formula & functional & remark & E$_{surf}$ [J m-2] \\
\hline
orthorhombic MgSiN$_{2}$(110) & r2SCAN & may be polar & 2.43 \\